DFT results

Calculations on Zr₃Se₅Te (space group #156) with rVV10 yield a DOS within ~0.2 eV of EF of 0.197 states/eV per atom, a GH of 21.03 GPa, a Young's modulus (Voigt–Reuss–Hill average) of 52.28 GPa, an elastic stiffness c11 of 94.63 GPa, an elastic stiffness c12 of 21.48 GPa and an elastic stiffness c13 of 12.71 GPa.